DFT results

HSE06 gives a (100) film of YInGaN₃ (thickness ≈ 11 Å, indices referred to the ordered cell, Sb substituted for the outermost N) a calculated energy band gap of 0.65 eV.

HSE06 predicts that the (001) surface of SnGe3 in Cmcm (8.3 Å film, hydrogen-capped) has a calculated energy band gap of 1.42 eV.

HISS gives the (101) surface of K2OsO2Cl4 in I4/mmm (5.4 Å film) (remark: doubtful: the cells may differ in a second way, such as a distortion that only some of them made, so their differences needn't come from the stated change) a calculated energy band gap of 4.20 eV.

HSEsol predicts that a (100) film of NbNi₈ (around 11 Å thick, {110} surface in the parent cubic setting, substitutional Co on the outermost Ni sites) has a calculated energy band gap of 0.00 eV.